Computed values

Within HSE06, a Zr–vacancy defect pair (Zr_Y–Vac_O) in bixbyite Y2O3 is found to have a binding energy (positive if they attract) (Zr_Y(+1) + v_O(+2) → Zr_Y–v_O(+3)) of -0.47 eV, a binding energy (positive if they attract) (Zr_Y(+1) + v_O(+1) → Zr_Y–v_O(+2)) of -0.28 eV, a binding energy (positive if they attract) (Zr_Y(+1) + v_O(0) → Zr_Y–v_O(+1)) of 0.15 eV, a binding energy (positive if they attract) (Zr_Y(0) + v_O(0) → Zr_Y–v_O(0)) of 0.33 eV, a binding energy (positive if they attract) (Zr_Y(-1) + v_O(0) → Zr_Y–v_O(-1)) of 0.36 eV and a binding energy (positive if they attract) (Zr_Y(-1) + v_O(-1) → Zr_Y–v_O(-2)) of 0.17 eV. Within r2SCAN, a Si–vacancy defect pair (Si_Zr–Vac_Zr) in m-ZrO2 (remark: Si_Zr–v_Zr(-4) may not be converged; v_Zr can rearrange into a lower defect) is found to have a binding energy (positive if they attract) (Si_Zr(0) + v_Zr(-4) → Si_Zr–v_Zr(-4)) of 2.08 eV. A Mg–Si defect pair (Mg_Hf–Si_Hf) in baddeleyite-type HfO2 was studied in PBE0, where its binding energy (positive if they attract) (Mg_Hf(-2) + Si_Hf(0) → Mg_Hf–Si_Hf(-2)) equals 0.60 eV. Within HSE06, Cd on Ga's site next to P on N's site in wurtzite GaN (space group P63mc) (remark: Cd_Ga–P_N can rearrange into a lower defect) is found to have a binding energy (positive if they attract) (Cd_Ga(0) + P_N(0) → Cd_Ga–P_N(0)) of 0.63 eV and a binding energy (positive if they attract) (Cd_Ga(-1) + P_N(0) → Cd_Ga–P_N(-1)) of -0.18 eV. C on O's site next to C on O's site in beta-Ga2O3 (space group C2/m) was studied in PBE0 (remark: the host may rearrange around C_O(+2)), where its binding energy (positive if they attract) (C_O(0) + C_O(+2) → C_O–C_O(+2)) equals 3.41 eV. A Ti–vacancy defect pair (Ti_Hf–Vac_Hf) in hafnon (HfSiO4) was studied in PBE0 (remark: the host may rearrange around Ti_Hf–v_Hf(+2); the host may rearrange around v_Hf(+2)), where its binding energy (positive if they attract) (Ti_Hf(0) + v_Hf(+2) → Ti_Hf–v_Hf(+2)) equals 0.71 eV. A Cl–Cl defect pair (Cl_S–Cl_S) in zinc-blende ZnS (space group #216) was studied in HSE06 (remark: the host may rearrange around Cl_S–Cl_S(0)), where its binding energy (positive if they attract) (Fermi level at the conduction band's bottom) equals 0.96 eV and its binding energy (positive if they attract) (between neutral defects) equals 0.96 eV. A Ga–Te defect pair (Ga_Sb–Te_Sb) in GaSb was studied in HSE06 (remark: Ga_Sb(0) may not be converged), where its binding energy (positive if they attract) (Fermi level at the valence band's top) equals 0.15 eV and its binding energy (positive if they attract) (between neutral defects) equals 0.90 eV.